First-principles data

Q: What does r2SCAN meta-GGA give for the (01-1) surface of Cu<sub>2</sub>WO<sub>4</sub> (#2) (terminated by a half-occupied layer of Cu over O, from the bulk band edges)?
A: The valence band maximum below the vacuum level is 5.56 eV.

Q: What does r2SCAN meta-GGA give for the random-alloy phase of Ga<sub>0.25</sub>Mn<sub>0.75</sub>Pd<sub>2</sub> (#62)?
A: The energy of mixing is 10.2 meV atom⁻¹, the interaction parameter Ω is 0.164 eV per shared site, the crystal density is 10.17 g cm⁻³ and the excess volume over the linear Vegard interpolation between end members is 0.0 %.

Q: What does r2SCAN meta-GGA give for the (11-20) surface of PKU-5 (Al4B6O15) (ending in B over O, from the bulk band edges)?
A: The valence band maximum below the vacuum level is 8.92 eV.

Q: What does r²SCAN+rVV10 give for the (102) surface of LaAsTe (#62) (terminated by a half-occupied layer of As over As, from the bulk band edges)?
A: The CBM depth below vacuum is 4.85 eV.

Task: estimate the r²SCAN with HSE06 band edges result for a F vacancy (VF) in Na<sub>3</sub>Sn<sub>2</sub>ClF<sub>6</sub> (#167).
Answer: full width at half maximum of the emission band at 300 K for hole capture at charge 0 0.63 eV

Q: What does r²SCAN+rVV10 give for the (010) surface of K<sub>2</sub>SnSe<sub>3</sub> (#2) (terminated by K over Se)?
A: The outward relaxation of surface K atoms relative to the slab center is -0.35 Å.

Q: What does HSE06 hybrid DFT give for lead(II) iodide (#186)?
A: The calculated monolayer bandgap E<sub>g</sub> is 3.30 eV.

Task: estimate the r²SCAN with HSE06 band edges result for Al incorporated on the Zr sublattice (AlZr) in KCuZrSe<sub>3</sub> (#63) (in the growth regime where the defect forms most readily).
Answer: formation energy (charge 0, Fermi level at VBM) 1.15 eV and formation energy (charge -1, Fermi level at VBM) 1.15 eV